First-principles data

W diffusion along the (21-31) twin boundary in hcp Ru / r2SCAN meta-GGA (remark: this method missed its lab check) / energy of the segregated solute minus that at its most stable site in bulk Ru -0.24 eV
Cu interface diffusion at the Ru(0001) ∥ TiN(111) CSL interface (Ti termination), matched at 16:13 surface cells, rotated by 13.9°, TiN strained by 0.3% and 0.3% / r2SCAN meta-GGA (remark: this method missed its lab check; an idealized interface) / energy of the segregated solute minus that at its most stable site in bulk Ru -0.62 eV